{"formula": "Al2CS", "sg": "Cm, no. 8", "case": "neutral missing Al atom (4-fold site), under -1.6% of biaxial strain in the (11-20) plane (on the ordered crystal's own axes), 32-atom cell", "xc": "PBE+D3(BJ)", "remark": "doubtful: the moment doesn't fit the electron count, so bands are partly filled on this k-mesh", "net spin magnetization integrated over the cell [Bohr magnetons]": 1.172, "maximum local spin moment [Bohr magnetons]": 0.880}
{"formula": "HfC", "sg": "P63mc", "case": "N substituting for C (site 1 of 2), 25% N", "xc": "TPSS", "remark": "doubtful", "net spin magnetization integrated over the cell [Bohr magnetons]": 0.028, "maximum local spin moment [Bohr magnetons]": 0.002}
{"formula": "WO3", "sg": "P4/mmm", "case": "neutral O vacancy (site 2 of 2), under +2% of biaxial strain in the (001) plane, 32-atom cell", "xc": "PBEsol", "remark": "doubtful", "net spin magnetization integrated over the cell [Bohr magnetons]": 0.219, "maximum local spin moment [Bohr magnetons]": 0.049}
{"formula": "InGaAl2O6", "sg": "R3, no. 146", "case": "N substitutional on O (3-fold site), 8.33% N", "xc": "PBE", "net spin magnetization integrated over the cell [Bohr magnetons]": 1, "maximum local spin moment [Bohr magnetons]": 0.508}
{"formula": "thenardite (Na2SO4)", "sg": "Fddd, no. 70", "case": "F substitutional on O, 1 in 16", "xc": "r2SCAN+rVV10", "net spin magnetization integrated over the cell [Bohr magnetons]": 1, "maximum local spin moment [Bohr magnetons]": 0.137}
{"formula": "α-CaF2", "case": "neutral O interstitial, 48-atom cell", "xc": "PBEsol", "net spin magnetization integrated over the cell [Bohr magnetons]": 2, "maximum local spin moment [Bohr magnetons]": 1.438}
{"formula": "GaAlN2", "sg": "P3m1, no. 156", "case": "C substitutional on N (next to 1 Al and 3 Ga), 1 in 18", "xc": "PBE", "remark": "doubtful: the moment doesn't fit the electron count, so bands are partly filled on this k-mesh", "net spin magnetization integrated over the cell [Bohr magnetons]": 0.783, "maximum local spin moment [Bohr magnetons]": 0.113}
{"formula": "CoNiF4", "sg": "Cmmm, no. 65", "case": "neutral missing F atom (next to 1 Co and 2 Ni), 24-atom cell", "xc": "PBE", "net spin magnetization integrated over the cell [Bohr magnetons]": 4.969, "maximum local spin moment [Bohr magnetons]": 2.591}
{"formula": "MgZn5O6", "sg": "P3m1", "case": "neutral Zn vacancy (site 3 of 5), 36-atom cell", "xc": "PBE", "remark": "doubtful: the moment doesn't fit the electron count, so bands are partly filled on this k-mesh", "net spin magnetization integrated over the cell [Bohr magnetons]": 1.761, "maximum local spin moment [Bohr magnetons]": 0.297}
{"formula": "BaMgSe2", "sg": "R-3m, no. 166", "case": "P substitutional on Se, 1 in 14", "xc": "PBE", "net spin magnetization integrated over the cell [Bohr magnetons]": 0.999, "maximum local spin moment [Bohr magnetons]": 0.269}
{"formula": "t-ZrO2", "case": "N substitutional on O, 25% N", "xc": "LDA", "net spin magnetization integrated over the cell [Bohr magnetons]": 1, "maximum local spin moment [Bohr magnetons]": 0.587}
{"formula": "pyrite-type SnO2", "sg": "Pa-3", "case": "Cr substituting for Sn, 1 in 8", "xc": "PBEsol", "net spin magnetization integrated over the cell [Bohr magnetons]": 2, "maximum local spin moment [Bohr magnetons]": 2.029}
{"formula": "SiGe5N8", "sg": "Pm", "case": "neutral Ge vacancy (site 2 of 5), 28-atom cell", "xc": "PBE", "net spin magnetization integrated over the cell [Bohr magnetons]": 4}
{"formula": "CaCdGeP2", "sg": "P63mc", "case": "Au substituting for Cd, 1 in 6", "xc": "r2SCAN", "remark": "doubtful: the moment doesn't fit the electron count, so bands are partly filled on this k-mesh", "net spin magnetization integrated over the cell [Bohr magnetons]": 0.556, "maximum local spin moment [Bohr magnetons]": 0.043}
{"formula": "HfSi2N4", "sg": "Cc, no. 9", "case": "C substitutional on N (site 1 of 4), 1 in 16", "xc": "LDA", "remark": "doubtful", "net spin magnetization integrated over the cell [Bohr magnetons]": 1}
{"formula": "In2Ga2S3Se", "sg": "Pm, no. 6", "case": "Pb substitutional on In (next to 1 Ga, 2 S and 1 Se), 1 in 8", "xc": "LDA", "net spin magnetization integrated over the cell [Bohr magnetons]": 0.984, "maximum local spin moment [Bohr magnetons]": 0.166}